Calculated properties

DFT-PBEsol gives Ni4CdSb (space group C2/m) a Debye temperature ΘD from the average sound velocity of 238.4 K.

DFT-r2SCAN gives TaCr2Mn (space group F-43m, no. 216) (-1.2% biaxial strain parallel to (111)) a minimum optical phonon frequency ω_min at the Γ point (imaginary modes negative) of 228.5 1/cm.

LMBJ gives TiGe3C4 (space group P3m1, no. 156) a harmonic mean of the directional hole effective masses of 0.556 m_e.

B3LYP predicts that hafnium germanate (HfGeO4) (space group C2221, no. 20) has a computed electronic band gap of 6.44 eV.

DFT-r2SCAN gives Rb4H4TeSSe2 (space group Cm, no. 8) an εs of 6.2.

DFT-PBEsol predicts that zinc-blende SiGe (space group F-43m) (-1% biaxial strain in the (110) plane) has a mean atomic volume of 20.9 A^3/atom.

optB86b-vdW predicts that YSc2Al2N5 (space group I4/mmm, no. 139) (remark: doubtful: it includes the strain energy of another functional's geometry) has a formation enthalpy of -1.57 eV/atom.

DFT-HSE06 gives Cs2MoOF5 (space group I4mm, no. 107) (-3.6% (001) biaxial strain, out-of-plane dimension fixed) a minimum optical phonon frequency ω_min at the Γ point (imaginary modes negative) of 52.09 1/cm.